Calculated properties

Formula & Case & Method & Remark & Result \\
\hline
amorphous oxide of Ga and Zn in the atomic ratio 5:1 & Ga atom (bonded to 4 O; 2.62 Å from the defect) (the higher in shift of 2 such) at interstitial H (charge -1; as H on metal; nearest metals Zn at 1.7 Å, Ga at 1.7 Å, Ga at 2.6 Å, Ga at 2.6 Å and Ga at 3.3 Å) & r²SCAN & not checked against measurements; a learned potential made the glass; usually not the lowest form at this charge; without the cell's charged background, about 0.2 eV higher per unit of positive charge; with the core hole its sign may differ & initial-state Ga 1s binding-energy shift (relative to its element's mean in the defect-free film) 0.03 eV; initial-state Ga 1s binding-energy shift (relative to the same atom without the defect) -0.08 eV \\
the reaction C2* → 2 C* on Ru/Si-terminated CsCl-type RuSi(110) precovered with 12.3 Si per nm² & 0.97 nm² cell & optB88-vdW//rev-vdW-DF2 & not checked against measurements; the surface itself rearranges & reaction energy (each species adsorbed separately) -0.19 eV \\